DFT results

r2SCAN+rVV10 shifted to the HSE06 gap predicts that Sr₅CaS₆ [C2/m] has a n∞ of 2.08, an optical permittivity ε_opt of 4.35, an index of refraction at 589 nm of 2.16, a long-wavelength refractive-index anisotropy of 0.000, a Δn(589 nm) of 0.000 and a νd of 19. r²SCAN gives AlF3 [Cmcm] a mean Bader effective charge QB of Al of 2.66 e and a mean Bader effective charge QB of F of -0.89 e. r²SCAN gives Ba₃Ca₄Mg [P4/mmm] a cell volume per atom of 48.5 Å³/atom. r²SCAN predicts that Sr₂Pd₃P₃ [Immm] has a Sr 4d projected DOS at the Fermi level (states/eV per Sr atom) of 0.16, a Pd 4d projected DOS at the Fermi level (states/eV per Pd atom) of 0.23 and a P 3p projected DOS at the Fermi level (states/eV per P atom) of 0.28. r²SCAN predicts that ScMoSi [Pnma] has a Sc 3d projected DOS at the Fermi level (states/eV per Sc atom) of 0.57, a Mo 4d projected DOS at the Fermi level (states/eV per Mo atom) of 0.70 and a Si 3p projected DOS at the Fermi level (states/eV per Si atom) of 0.11. r2SCAN+rVV10 gives Tl₇SbSe₆ [R3] a mean Bader effective charge QB of Tl of 0.52 e, a mean Bader effective charge QB of Sb of 0.94 e and a mean Bader effective charge QB of Se of -0.76 e. r²SCAN gives Ca₂LaSi₆ [P6/mmm] a magnitude of the La quadrupole coupling constant of 7.10 MHz, a highest nuclear quadrupole resonance frequency of lanthanum of 1.52 MHz, a principal EFG component Vzz at the Si site of -2.49 ×10²¹ V/m² and a ηQ(Si) of 0.28. r²SCAN predicts that CaSnGeO₅ [C2/c] has a computed smallest direct band-gap energy Eg,dir of 3.43 eV and a computed band gap including spin-orbit coupling of 3.44 eV. r²SCAN gives CsMnTc₂O₈ [C2/m] a cell volume per atom of 18.8 Å³/atom. r²SCAN predicts that MgNbRuGa [F-43m] has a density of states effective mass for electrons of 0.82 m_e, an effective density of states at the conduction band edge at 300 K of 1.9e+19 cm⁻³, a splitting between the lowest and second-lowest conduction bands of 0.55 eV, a mh of 0.61 m_e, a valence-band density-of-states effective mass of 2.5 m_e and an effective density of states in the valence band at 300 K of 1e+20 cm⁻³. r²SCAN predicts that ScZr2Cu2 [P4/mbm] has a Sc 3d projected DOS at the Fermi level (states/eV per Sc atom) of 1.05, a Zr 4d projected DOS at the Fermi level (states/eV per Zr atom) of 1.48 and a Cu 3d projected DOS at the Fermi level (states/eV per Cu atom) of 0.19. r²SCAN predicts that CrCo₄Ga₃ [P4/mmm] has an electron occupation of the 3d subshell per chromium atom of 5.1, a band center ε_3d − EF of occupied Cr states of -2.00 eV, an electron occupation of the 3d subshell per cobalt atom of 7.9, a band center ε_3d − EF of occupied Co states of -1.90 eV, an electron occupation of the 4s subshell per gallium atom of 1.1 and a band center ε_4s − EF of occupied Ga states of -7.69 eV. r2SCAN+rVV10 predicts that RbNaHfBr₆ [P-31c] has a principal EFG component Vzz at the Br site of 15.8 ×10²¹ V/m², a ηQ(Br) of 0.12, a magnitude of the Br quadrupole coupling constant of 118 MHz and a highest nuclear quadrupole resonance frequency of bromine of 59.2 MHz. r2SCAN+rVV10 predicts that TlGdSe₄ [P4/nbm] has a cell volume per atom of 26.8 Å³/atom. r2SCAN shifted to the HSE06 gap predicts that Rb₂Pu₃RuO₁₂ [P2] has a n (E ∥ b, λ = 589 nm) of 2.47, a principal refractive index at 589 nm (axis inclined 15° to c) of 2.66 and a refractive index at 589 nm in a direction 13° from the a axis of 2.79. r2SCAN+rVV10 gives C12H8MnN2Se3Sn [P-1] a VB1–VB2 splitting in the spin channel of the VBM of 0.56 eV. r²SCAN gives Pd₆GaAl [P4/mmm] a Pd 4d projected DOS at the Fermi level (states/eV per Pd atom) of 0.81, a Ga 4s projected DOS at the Fermi level (states/eV per Ga atom) of 0.23, a Ga 4p projected DOS at the Fermi level (states/eV per Ga atom) of 0.14 and an Al 3p projected DOS at the Fermi level (states/eV per Al atom) of 0.14. r²SCAN predicts that Bi₂Cu₂ZrO₄Se₂ [I4/mmm] has a bulk modulus B0 of 114 GPa. HSE06 gives Na₃NdBi₂S₆ [C2/m] (remark: 4f levels left out) a computed VBM–CBM gap of 2.89 eV. r2SCAN+rVV10 predicts that Sb₂Po₂Se [R-3m] has a −Re(ε)/Im(ε) at a wavelength of 633 nm of 0.02, a solar absorptance of an opaque sample of 33 %, a T_vis of a 10 nm film of 7 %, a hyperbolic bandwidth of 0.00 eV and a mean imaginary dielectric constant ε₂ due to interband transitions at wavelengths of 800 to 2500 nm of 32. r²SCAN gives BaCa₂Mg₉ [R-3m] an average Bader volume per Ba atom of 32.4 Å3, an average Bader volume per Ca atom of 18.5 Å3 and an average Bader volume per Mg atom of 30.6 Å3. r²SCAN gives Ba₂Mg₃Cd [P6₃/mmc] an E_form of -0.18 eV per atom. r2SCAN shifted to the HSE06 gap predicts that Ag₅ScF₈ [C2] has a n∞ of 1.73, an optical permittivity ε_opt of 2.98, an index of refraction at 589 nm of 1.76, a long-wavelength refractive-index anisotropy of 0.064, a Δn(589 nm) of 0.071 and a νd of 27. r2SCAN+rVV10 gives C15H13BrCl2N2O3 [P-1] a conduction-band effective mass of 12.00 m_e. r2SCAN+rVV10 predicts that CuC5N2H5I [P-1] has a magnitude of the I quadrupole coupling constant of 447 MHz and a highest nuclear quadrupole resonance frequency of iodine of 130 MHz. r²SCAN predicts that Pd₄Ge [Cmmm] has a lightness in the CIE L*a*b* color space of 79, a CIELAB a* of 0.00, a b* coordinate in CIELAB colour space of 2 and a CIE 1976 a,b chroma of 2. HSE06 predicts that ZnVP₂O₇ [P2₁/c] has a computed smallest direct band-gap energy Eg,dir of 3.37 eV. r²SCAN gives Ca₂Ir₃AuGe₄ [P-4m2] a N(EF) including spin-orbit coupling of 0.53 per eV per atom. r2SCAN+rVV10 gives C₁₁H₁₆Cl₂HgN₄ [P-1] a computed SOC-corrected minimum direct gap of 3.84 eV. r²SCAN gives Mg₄RhAg₃ [P4/mmm] an average Bader volume per Mg atom of 6.0 Å3, an average Bader volume per Rh atom of 27.6 Å3 and an average Bader volume per Ag atom of 28.5 Å3. r²SCAN predicts that TiPt₆Cu₅ [Cmmm] has a plasma energy ħω_p of 5.22 eV, an RMS Fermi velocity of 6.21 ×10⁵ m/s, a product of resistivity and mean free path of 11.7 ×10⁻¹⁶ Ω m², an ωp,min of 4.94 eV, a max. plasma freq. of 5.60 eV and a ρλ product along the best axis of 9.96 ×10⁻¹⁶ Ω m². r²SCAN gives MnAu4Bi [P4/mmm] an ε″ (interband, 0.5 eV) of 74, an ε″ (interband, 0.75 eV) of 50, an ε″ (interband, 1 eV) of 38, an ε″ (interband, 1.25 eV) of 38, an ε″ (interband, 1.5 eV) of 33 and an ε″ (interband, 2 eV) of 18.